With r²SCAN, we obtain for O-site C (C(O)) in rock-salt magnesium oxide (q = +4, C displaced from the lattice site on relaxation, similar to a vacancy–interstitial complex) an off-centre shift of carbon relative to the lattice site of 1.76 Å.
Calculations on C on O's site in monoclinic HfO2 (space group P21/c) (threefold O site, charge +4, C relaxed off the site, like an interstitial beside a vacancy) with r²SCAN yield an off-centre shift of carbon relative to the lattice site of 1.16 Å.
Calculations on C on Al's site in wurtzite AlN (space group P63mc) (charge +1) with r²SCAN yield an off-centre shift of carbon relative to the lattice site of 0.02 Å.